Calculated properties

compound, space group, system, functional, remark, result
SrGeTeO₆, P312, "Te self-interstitial, growth conditions giving the lowest defect formation energy", r²SCAN with HSE06 band edges, further charges may be stable, defect formation energy of the +4 charge state for EF at the valence band edge -5.75 eV; defect formation energy of the +3 charge state for EF at the valence band edge -3.73 eV; defect formation energy of the +2 charge state for EF at the valence band edge -1.49 eV; defect formation energy of the +1 charge state for EF at the valence band edge 1.59 eV; defect formation energy of the 0 charge state for EF at the valence band edge 5.32 eV
SrAl2O4, P21, "Cr on Al's site, site 2a at 0.22 0.32 0.71, in the growth that favours it most", r²SCAN with HSE06 band edges, -, defect formation energy of the +3 charge state for EF at the valence band edge -3.33 eV; defect formation energy of the +2 charge state for EF at the valence band edge -3.17 eV; defect formation energy of the +1 charge state for EF at the valence band edge -1.84 eV; defect formation energy of the 0 charge state for EF at the valence band edge 1.86 eV; defect formation energy of the -1 charge state for EF at the valence band edge 6.84 eV; defect formation energy of the -2 charge state for EF at the valence band edge 12.88 eV
rhombohedral Bi₂Se₃, -, "Pb atom occupying a Bi lattice site, growth conditions giving the lowest defect formation energy", r²SCAN+rVV10 with HSE06 band edges, -, defect formation energy of the 0 charge state for EF at the valence band edge 0.61 eV; defect formation energy of the -1 charge state for EF at the valence band edge 0.61 eV
SrLu2O4, Pnma, "Lu on Sr's site, in the growth that favours it most", r²SCAN with HSE06 band edges, further charges may be stable, defect formation energy of the +1 charge state for EF at the valence band edge -3.06 eV; defect formation energy of the -1 charge state for EF at the valence band edge 7.25 eV
half-Heusler NbRuSb, -, "N atom occupying a Sb lattice site, growth conditions giving the lowest defect formation energy", r²SCAN with HSE06 band edges, -, defect formation energy of the +1 charge state for EF at the valence band edge 6.46 eV; defect formation energy of the 0 charge state for EF at the valence band edge 6.35 eV; defect formation energy of the -1 charge state for EF at the valence band edge 7.07 eV
Ag₂In₂TeSe₃, C2, "vacant Te site, growth conditions giving the lowest defect formation energy", r²SCAN+rVV10 with HSE06 band edges, further charges may be stable, defect formation energy of the +2 charge state for EF at the valence band edge 1.41 eV; defect formation energy of the 0 charge state for EF at the valence band edge 1.71 eV; defect formation energy of the -1 charge state for EF at the valence band edge 2.60 eV; defect formation energy of the -2 charge state for EF at the valence band edge 3.80 eV
AgBO₂, Cc, "Cl atom occupying an O lattice site, 4a site (0.26, 0.14, 0.73), in equilibrium with the host's decomposition products", r²SCAN with HSE06 band edges, -, defect formation energy of the +1 charge state for EF at the valence band edge 2.25 eV; defect formation energy of the -1 charge state for EF at the valence band edge 4.72 eV
BeGeN2, Pna21, "N vacancy, site 4a at 0.07 0.12 0.37, in equilibrium with the phases into which the crystal would decompose", r²SCAN with HSE06 band edges, further charges may be stable, defect formation energy of the +1 charge state for EF at the valence band edge -0.27 eV; defect formation energy of the 0 charge state for EF at the valence band edge 2.87 eV; defect formation energy of the -1 charge state for EF at the valence band edge 6.71 eV
Zn5Se4S, R3m, "S on Se's site, site 3a at 0 0 0.95, in the growth that favours it most", r²SCAN with HSE06 band edges, -, defect formation energy of the 0 charge state for EF at the valence band edge 0.08 eV
wurtzite InAs, P6₃mc, "As antisite on the In site, growth conditions giving the lowest defect formation energy", r²SCAN+rVV10 with HSE06 band edges, further charges may be stable, defect formation energy of the +2 charge state for EF at the valence band edge 0.82 eV; defect formation energy of the +1 charge state for EF at the valence band edge 0.95 eV
Sc₂TeO₆, P4₂/mnm, "Mn atom occupying a Sc lattice site, growth conditions giving the lowest defect formation energy", r²SCAN with HSE06 band edges, -, defect formation energy of the 0 charge state for EF at the valence band edge 0.49 eV; defect formation energy of the -1 charge state for EF at the valence band edge 3.00 eV; defect formation energy of the -2 charge state for EF at the valence band edge 7.20 eV; defect formation energy of the -3 charge state for EF at the valence band edge 11.04 eV; defect formation energy of the -4 charge state for EF at the valence band edge 14.33 eV
Ca5Al2P6, Pbam, "Se on P's site, site 4h at 0.16 0.1 0.5, in the growth that favours it most", r²SCAN with HSE06 band edges, -, defect formation energy of the +1 charge state for EF at the valence band edge 0.43 eV; defect formation energy of the -1 charge state for EF at the valence band edge 2.12 eV
CdAl₄As₄Se, R3m, "Co atom occupying an Al lattice site, 3a (0, 0, 0.4), allowed μi giving the lowest defect ΔHf", r²SCAN with HSE06 band edges, -, defect formation energy of the +2 charge state for EF at the valence band edge 1.55 eV; defect formation energy of the +1 charge state for EF at the valence band edge 1.36 eV; defect formation energy of the 0 charge state for EF at the valence band edge 1.68 eV; defect formation energy of the -1 charge state for EF at the valence band edge 2.46 eV; defect formation energy of the -2 charge state for EF at the valence band edge 4.97 eV
SrTiSiO₅, C2/c, "Ti antisite on the Si site, growth conditions giving the lowest defect formation energy", r²SCAN with HSE06 band edges, further charges may be stable, defect formation energy of the 0 charge state for EF at the valence band edge 0.54 eV
As₂O₅, P4₁2₁2, "F atom occupying an O lattice site, 4a site (0.44, 0.44, 0), in equilibrium with the host's decomposition products", r²SCAN with HSE06 band edges, further charges may be stable, defect formation energy of the +1 charge state for EF at the valence band edge -2.01 eV; defect formation energy of the -1 charge state for EF at the valence band edge 4.86 eV
CuMg₂GaS₄, I4̄2m, "Zn atom occupying a Ga lattice site, growth conditions giving the lowest defect formation energy", r²SCAN with HSE06 band edges, further charges may be stable, defect formation energy of the 0 charge state for EF at the valence band edge 0.92 eV; defect formation energy of the -1 charge state for EF at the valence band edge 1.63 eV
Sc2(SeO3)3, P63/m, "O vacancy, site 12i at 0.17 0.75 0.58, in the growth that favours it most", r²SCAN with HSE06 band edges, further charges may be stable, defect formation energy of the +2 charge state for EF at the valence band edge -2.37 eV; defect formation energy of the +1 charge state for EF at the valence band edge -0.76 eV; defect formation energy of the 0 charge state for EF at the valence band edge 1.58 eV
10H-SiC, P3m1, "vacant Si site, 1b site (1/3, 2/3, 0.1), under the growth conditions most favorable for the defect", r²SCAN with HSE06 band edges, -, defect formation energy of the +2 charge state for EF at the valence band edge 3.03 eV; defect formation energy of the +1 charge state for EF at the valence band edge 4.34 eV; defect formation energy of the -1 charge state for EF at the valence band edge 8.16 eV; defect formation energy of the -2 charge state for EF at the valence band edge 10.64 eV; defect formation energy of the -3 charge state for EF at the valence band edge 13.63 eV; defect formation energy of the -4 charge state for EF at the valence band edge 16.86 eV
Er₂MgSe₄ spinel, -, "Cr atom occupying a Mg lattice site, growth conditions giving the lowest defect formation energy", r²SCAN+rVV10 with HSE06 band edges, -, defect formation energy of the +2 charge state for EF at the valence band edge 0.07 eV; defect formation energy of the +1 charge state for EF at the valence band edge 0.20 eV; defect formation energy of the 0 charge state for EF at the valence band edge 0.92 eV; defect formation energy of the -1 charge state for EF at the valence band edge 2.66 eV
LiNbO3-type MgSnO₃, -, "O self-interstitial, growth conditions giving the lowest defect formation energy", r²SCAN with HSE06 band edges, -, defect formation energy of the +3 charge state for EF at the valence band edge 2.08 eV; defect formation energy of the +2 charge state for EF at the valence band edge 1.46 eV; defect formation energy of the +1 charge state for EF at the valence band edge 2.19 eV; defect formation energy of the 0 charge state for EF at the valence band edge 3.48 eV; defect formation energy of the -1 charge state for EF at the valence band edge 7.13 eV; defect formation energy of the -2 charge state for EF at the valence band edge 10.39 eV
stannite Cu₂HgGeS₄, I4̄2m, "Cu antisite on the Ge site, growth conditions giving the lowest defect formation energy", r²SCAN with HSE06 band edges, further charges may be stable, defect formation energy of the -1 charge state for EF at the valence band edge 1.95 eV; defect formation energy of the -2 charge state for EF at the valence band edge 3.03 eV; defect formation energy of the -3 charge state for EF at the valence band edge 4.66 eV
Rh₂O₃(II), -, "Mn atom occupying a Rh lattice site, growth conditions giving the lowest defect formation energy", r²SCAN with HSE06 band edges, further charges may be stable, defect formation energy of the 0 charge state for EF at the valence band edge 0.33 eV; defect formation energy of the -1 charge state for EF at the valence band edge 2.14 eV
Cd₂Si₂AsP₃, C2, "As antisite on the P site, 4c site at fractional coordinates (0.25, 0.24, 0.3), growth optimized for forming this defect", r²SCAN with HSE06 band edges, -, defect formation energy of the 0 charge state for EF at the valence band edge 0.03 eV
YBO₂Se, Cmc2₁, "Be atom occupying a B lattice site, growth conditions giving the lowest defect formation energy", r²SCAN with HSE06 band edges, -, defect formation energy of the +1 charge state for EF at the valence band edge 2.88 eV; defect formation energy of the 0 charge state for EF at the valence band edge 2.38 eV; defect formation energy of the -1 charge state for EF at the valence band edge 2.50 eV
GaSe, P6̄m2, "vacant Ga site, Wyckoff site 2g, x = 0, y = 0, z = 0.08, growth conditions minimizing the defect's E_form", r²SCAN+rVV10 with HSE06 band edges, further charges may be stable, defect formation energy of the +1 charge state for EF at the valence band edge 2.87 eV; defect formation energy of the 0 charge state for EF at the valence band edge 2.41 eV; defect formation energy of the -1 charge state for EF at the valence band edge 2.47 eV; defect formation energy of the -2 charge state for EF at the valence band edge 4.07 eV; defect formation energy of the -3 charge state for EF at the valence band edge 5.75 eV
Na₂CaP₂S₆·8H₂O, C2/c, "vacant O site, 8f site at (0.18, 0.17, 0.82), in equilibrium with the host's decomposition products", r²SCAN+rVV10 with HSE06 band edges, further charges may be stable, defect formation energy of the +2 charge state for EF at the valence band edge -1.21 eV; defect formation energy of the +1 charge state for EF at the valence band edge 0.27 eV; defect formation energy of the 0 charge state for EF at the valence band edge 0.43 eV
BaAl(BO₃)F₂, P6̄2c, "O antisite on the F site, growth conditions giving the lowest defect formation energy", r²SCAN with HSE06 band edges, -, defect formation energy of the +1 charge state for EF at the valence band edge 0.04 eV; defect formation energy of the 0 charge state for EF at the valence band edge 1.72 eV; defect formation energy of the -1 charge state for EF at the valence band edge 4.63 eV
chalcopyrite ZnSiSb₂, -, "interstitial H atom, growth conditions giving the lowest defect formation energy", r²SCAN+rVV10 with HSE06 band edges, -, defect formation energy of the +1 charge state for EF at the valence band edge 1.50 eV; defect formation energy of the -1 charge state for EF at the valence band edge 2.00 eV
Al₂Se₃, Cc, "Si atom occupying an Al lattice site, 4a (0, 0.08, 0), allowed μi giving the lowest defect ΔHf", r²SCAN+rVV10 with HSE06 band edges, -, defect formation energy of the +1 charge state for EF at the valence band edge -0.58 eV; defect formation energy of the 0 charge state for EF at the valence band edge 1.56 eV; defect formation energy of the -1 charge state for EF at the valence band edge 3.34 eV; defect formation energy of the -2 charge state for EF at the valence band edge 6.52 eV; defect formation energy of the -3 charge state for EF at the valence band edge 9.88 eV
Li3HoSb2, P-3m1, "Sn on Sb's site, in the growth that favours it most", r²SCAN with HSE06 band edges, further charges may be stable, defect formation energy of the -1 charge state for EF at the valence band edge 0.12 eV
wurtzite-stannite Ag₂HgSnSe₄, -, "La atom occupying a Hg lattice site, growth conditions giving the lowest defect formation energy", r²SCAN+rVV10 with HSE06 band edges, -, defect formation energy of the +1 charge state for EF at the valence band edge 0.72 eV; defect formation energy of the 0 charge state for EF at the valence band edge 1.14 eV
K₃ErSi₃O₈(OH)₂, Pnma, "vacant O site, Wyckoff position 8d at (0.13, 0.02, 0.91), chemical potential limit that minimizes the defect formation energy", r²SCAN with HSE06 band edges, further charges may be stable, defect formation energy of the +2 charge state for EF at the valence band edge -3.90 eV; defect formation energy of the 0 charge state for EF at the valence band edge 1.96 eV